Simulation summary

| Formula | Symmetry | Case | Method | Nearest-neighbour distance dNN of Ag (neighbour: N), charge +1 [Å] | off-centre displacement of the Ag atom at charge +1 [Å] | Nearest-neighbour distance dNN of Ag (neighbour: N), charge 0 [Å] | off-centre displacement of the Ag atom at charge 0 [Å] | Nearest-neighbour distance dNN of Ag (neighbour: N), charge -1 [Å] | off-centre displacement of the Ag atom at charge -1 [Å] |
|---|---|---|---|---|---|---|---|---|---|
| wurtzite GaN | P6_3mc | silver-on-gallium substitution | r2SCAN | 2.12 | 0.02 | 2.15 | 0.04 | 2.14 | 0.06 |